Simulation summary

optB88-vdW//rev-vdW-DF2 run on Ru(CO)5* → Ru(CO)4* + CO* on Ru(0001) precovered with 5.0 O atoms/nm², surface cell area 1.59 nm² (remark: the same calculation in rev-vdW-DF2 missed its lab check on clean surfaces' barriers) finished: ETS relative to the gas-phase reactant = -3.41 eV, transition-state energy relative to that on the clean surface, both referenced to the gas phase = 0.90 eV